Simulation summary

crystal	space group	case	method	remark	result
inward diffusion of H at the Si-terminated C49-TiSi2(021) surface	-	axes a < c < b, 1.2 H atoms/nm², from its most stable site on the surface to that up to 2.37 Å deep	rev-vdW-DF2	not checked against measurements; the real surface would probably be partly covered by its own adatoms; the highest saddle was missed, so the barrier is only a lower bound; the saddle leads back to the surface on both sides, so it isn't this hop's and may be wrong	rate prefactor (300 °C) 1.1e+13 s⁻¹
adsorbate-free Rh(111)	-	surface Rh atom (bonded to 9 Rh, and to I and Ti of the adsorbate; 0.1 Å above the adsorbate-free surface's top heavy atom; one of 3 alike) beside reacted TiI4 (split into I3Ti (on Rh) and I (on Rh)), adsorption density 1.01 nm⁻²	r²SCAN+rVV10	other products may be lower	shortest bond length Rh-Rh 2.64 Å; longest bond length Rh-Rh 2.75 Å; bond length Rh-I (to the adsorbate) 2.70 Å; bond length Rh-Ti (to the adsorbate) 3.03 Å
zinc-blende Ge0.5Si0.5	-	Rh_Si, ordered host, 1×10²⁰ defects per cm³ in charge state 0, spin 2S = 1	PBEsol (partly with r²SCAN force constants) + T-matrix and Boltzmann transport	the same calculation in r2SCAN missed its lab check; leaves out scattering by the defect's spin or reorientation; rough, as its electronic state depends on the k-points; the real, disordered material conducts heat much less well	lattice thermal conductivity at 300 K (with only the defect's mass change) 60.4 W/(m K); lattice thermal conductivity at 300 K (with only the defect's force-constant change) 30.5 W/(m K)
amorphous In-Zn oxide (In:Zn = 1:5)	-	O atom (bonded to 4 Zn; 3.47 Å from the defect) at an O vacancy (charge +2; the missing O was bonded to 1 In and 3 Zn; nearest metals Zn at 1.7 Å, Zn at 1.9 Å, Zn at 2.5 Å, In at 2.7 Å and Zn at 3.3 Å)	LAK on r²SCAN geometries	such values missed their lab check; a learned potential made the glass; includes a lasting rearrangement of the glass	quadrupole coupling C_Q of ¹⁷O 2.78 MHz
HfO2(-111) (monoclinic, clean surface)	-	C atom (bonded to H, 2 C and Co; one of 5 alike) of intact adsorbed CoCp(CO)2, adsorption density 0.76 nm⁻²	HSE06 ΔSCF on r²SCAN+rVV10 geometries	not checked against measurements	core-level C 1s binding-energy shift (relative to C bonded to H, 2 C and Co in gaseous CoCp(CO)2) -1.14 eV
rutile SnO2	P42/mnm	interstitial Li, charge +1, no free-carrier scattering, 1e20 defects/cm³	PBEsol (partly with r²SCAN force constants) + T-matrix and Boltzmann transport	the same calculation in r2SCAN missed its lab check on dopants that give free carriers; the defect's scattering is probably a little low	mean phonon-defect scattering rate from the force-constant change alone (1.5 THz) 0.90 ns⁻¹; mean phonon-defect scattering rate from the force-constant change alone (2 THz) 4.2 ns⁻¹; mean phonon-defect scattering rate from the force-constant change alone (3 THz) 30 ns⁻¹; mean phonon-defect scattering rate from the force-constant change alone (4 THz) 23 ns⁻¹; mean phonon-defect scattering rate from the force-constant change alone (6 THz) 35 ns⁻¹; mean phonon-defect scattering rate from the force-constant change alone (8 THz) 92 ns⁻¹
InAl3As4	P-43m	Pb on Al's site, an ordered alloy	r2SCAN meta-GGA	-	unpaired electrons (charge +1) 0.0; unpaired electrons (charge 0) 1; unpaired electrons (charge -1) 0.0; local moment on the Pb atom (charge 0, in its PAW sphere) 0.10 μB
CN4Si2	Aea2	Cd_Si, atoms exchanged with reservoirs of the pure elements	r²SCAN with HSE06 band edges	not converged with the cell's size; not checked against measurements	formation energy with Fermi level in mid gap 5.15 eV; most stable charge with Fermi level in mid gap -2 e
V_O defect in the interface region of HfO2 on Ge(001)	-	4.4 Å into amorphous HfO2 from interface 2, the lower (001) face of Ge against HfO2, site bonded to 3 Hf	TASK	one site in one model; shallow levels aren't counted; a lower structure may be missing	stable charge across the gap of Ge 2 e
amorphous In-Ga-Zn-O (In:Ga:Zn = 3:2:1)	-	O atom (bonded to 2 In and 1 Ga; to 3 In and 1 Ga without the defect; 3.05 Å from the defect) at an O vacancy (charge +2; the missing O was bonded to 3 In; nearest metals In at 2.0 Å, In at 2.3 Å, In at 2.4 Å, Ga at 3.1 Å and Ga at 3.4 Å)	LAK on r²SCAN geometries	such values missed their lab check; a learned potential made the glass; the sign means little, as η is near 1	quadrupole coupling C_Q of ¹⁷O -2.68 MHz
interstitially incorporated Ga in amorphous LaAlO3	-	net charge 0, mean of per-cell minimum-energy sites	r2SCAN meta-GGA	this method missed its lab check; a learned potential made the glass; charge or spin leaves the guest in some cells	distance from Ga to its nearest atom 1.96 Å
HfN	Fm-3m	Ca migration by the vacancy mechanism, on Hf's site, paired with a vacancy of Hf	RPBE on r²SCAN geometries	not checked against measurements	solute-vacancy binding energy (positive if they attract) 0.03 eV